Ni2FeBa2N2 (space group Cmce, #64) | r2SCAN | EFG tensor eigenvalue Vzz for Ni: -5.13 ×10²¹ V/m² | Ni quadrupolar asymmetry parameter ηQ: 0.22 | absolute value of eQV_zz/h at the nickel nucleus: 20.1 MHz | frequency of the uppermost Ni NQR line: 10.1 MHz | EFG tensor eigenvalue Vzz for N: 1.82 ×10²¹ V/m² | N quadrupolar asymmetry parameter ηQ: 0.17
C8H20I4N2Pb (space group P2_1/c, #14) | r2SCAN+rVV10 | EFG tensor eigenvalue Vzz for N: 1.10 ×10²¹ V/m² | N quadrupolar asymmetry parameter ηQ: 0.47 | absolute value of eQV_zz/h at the nitrogen nucleus: 0.543 MHz | frequency of the uppermost N NQR line: 0.471 MHz | EFG tensor eigenvalue Vzz for Pb: -8.74 ×10²¹ V/m² | Pb quadrupolar asymmetry parameter ηQ: 0.58
Al2Au3NiHf2 (space group P3m1, #156) | r2SCAN | EFG tensor eigenvalue Vzz for Ni: 3.28 ×10²¹ V/m² | Ni quadrupolar asymmetry parameter ηQ: 0.00 | absolute value of eQV_zz/h at the nickel nucleus: 12.8 MHz | frequency of the uppermost Ni NQR line: 6.42 MHz
Al3Cu2CoZr2Hf (space group Amm2, #38) | r2SCAN | EFG tensor eigenvalue Vzz for Cu: -3.75 ×10²¹ V/m² | Cu quadrupolar asymmetry parameter ηQ: 0.26 | absolute value of eQV_zz/h at the copper nucleus: 20.0 MHz | frequency of the uppermost Cu NQR line: 10.1 MHz
Pt2GeBi3 (space group Pm, #6) | r2SCAN+rVV10 | EFG tensor eigenvalue Vzz for Ge: 8.75 ×10²¹ V/m² | Ge quadrupolar asymmetry parameter ηQ: 0.61 | absolute value of eQV_zz/h at the germanium nucleus: 41.5 MHz | frequency of the uppermost Ge NQR line: 6.70 MHz
CoNiS4 (space group P2_1/c, #14) | r2SCAN | EFG tensor eigenvalue Vzz for Ni: -1.48 ×10²¹ V/m² | Ni quadrupolar asymmetry parameter ηQ: 0.49 | absolute value of eQV_zz/h at the nickel nucleus: 5.79 MHz | frequency of the uppermost Ni NQR line: 3.01 MHz | EFG tensor eigenvalue Vzz for Co: -2.30 ×10²¹ V/m² | Co quadrupolar asymmetry parameter ηQ: 0.75
Ga2TlLiCl8 (space group R-3, #148) | r2SCAN+rVV10 | EFG tensor eigenvalue Vzz for Ga: 0.067 ×10²¹ V/m² | Ga quadrupolar asymmetry parameter ηQ: 0.00 | absolute value of eQV_zz/h at the gallium nucleus: 0.276 MHz | frequency of the uppermost Ga NQR line: 0.138 MHz
CaAg2AlF8 (space group P2/m) | r2SCAN | EFG tensor eigenvalue Vzz for Ag: -11.0 ×10²¹ V/m² | Ag quadrupolar asymmetry parameter ηQ: 0.18 | EFG tensor eigenvalue Vzz for Ca: 5.04 ×10²¹ V/m² | Ca quadrupolar asymmetry parameter ηQ: 0.02 | absolute value of eQV_zz/h at the calcium nucleus: 4.97 MHz | frequency of the uppermost Ca NQR line: 1.07 MHz
C30H22F10N2O4 (space group P-1) | r2SCAN+rVV10 | EFG tensor eigenvalue Vzz for N: -5.90 ×10²¹ V/m² | N quadrupolar asymmetry parameter ηQ: 0.34 | absolute value of eQV_zz/h at the nitrogen nucleus: 2.92 MHz | frequency of the uppermost N NQR line: 2.44 MHz
Y4Ru2Pd (space group R-3m) | r2SCAN | EFG tensor eigenvalue Vzz for Ru: -0.13 ×10²¹ V/m² | Ru quadrupolar asymmetry parameter ηQ: 0.00 | absolute value of eQV_zz/h at the ruthenium nucleus: 1.44 MHz | frequency of the uppermost Ru NQR line: 0.433 MHz | EFG tensor eigenvalue Vzz for Pd: 0.32 ×10²¹ V/m² | Pd quadrupolar asymmetry parameter ηQ: 0.00
C16H10BrNO4 (space group P-1, #2) | r2SCAN+rVV10 | EFG tensor eigenvalue Vzz for N: -2.09 ×10²¹ V/m² | N quadrupolar asymmetry parameter ηQ: 0.16 | absolute value of eQV_zz/h at the nitrogen nucleus: 1.03 MHz | frequency of the uppermost N NQR line: 0.816 MHz | EFG tensor eigenvalue Vzz for Br: 77.1 ×10²¹ V/m² | Br quadrupolar asymmetry parameter ηQ: 0.11
NpRbCl5 (space group C2/c, #15) | r2SCAN+U | EFG tensor eigenvalue Vzz for Rb: -0.94 ×10²¹ V/m² | Rb quadrupolar asymmetry parameter ηQ: 0.85 | absolute value of eQV_zz/h at the rubidium nucleus: 3.03 MHz | frequency of the uppermost Rb NQR line: 1.69 MHz